Computed values

[PBEsol+DMFT] brannerite-type ZnV2O6, +3% biaxial strain parallel to (010): largest lasting magnetic moment of any d shell in the paramagnetic regime = 0.040 Bohr magnetons, largest instantaneous d-electron local moment = 1.468 Bohr magnetons
[PBEsol+DMFT] Mg4CuO5 (Immm): largest lasting magnetic moment of any d shell in the paramagnetic regime = 0.929 Bohr magnetons, largest instantaneous d-electron local moment = 0.965 Bohr magnetons
[PBEsol+DMFT] Co2Pt4AuPd (P4mm): largest lasting magnetic moment of any d shell in the paramagnetic regime = 1.454 Bohr magnetons, largest instantaneous d-electron local moment = 1.869 Bohr magnetons, m*/m_band = 2.606
[PBEsol+DMFT] Cu2NiMoO6 (R3): largest lasting magnetic moment of any d shell in the paramagnetic regime = 1.779 Bohr magnetons, largest instantaneous d-electron local moment = 1.843 Bohr magnetons